Computed values

crystal & symmetry & case & method & remark & work function φ [eV] \\
\hline
Y5IrZn4 & P4/mmm & (110) surface, 9.9 Å film & GGA-PBEsol & - & 3.49 \\
(010) Co1 Sn4 surface & Ccce & 23.0 Å thick film & HSE & - & 4.34 \\
(10$\bar{1}$1) Ir2 Rh1 Sc4 surface & R$\bar{3}$m & 7.6 Å thick film & GGA-PBEsol & - & 3.03 \\
(100) Fe2 La3 N3 P2 surface & I4/mmm & 7.5 Å thick film & r²SCAN+rVV10 & - & 2.84 \\
(10$\bar{1}$1) In2 Se6 Ta3 surface & R32 & 5.0 Å thick film & r²SCAN & doubtful & 4.37 \\
Zr4N3 & I4/mmm & (100) surface, 9.1 Å film & r²SCAN & - & 2.69 \\
(110) In1 Pd2 Zn1 surface & Fm$\bar{3}$m & 6.7 Å thick film & HSE & doubtful & 4.52 \\
Ti2PBi & P63/mmc & (11-20) surface, 9.1 Å film & GGA-PBEsol & - & 4.17 \\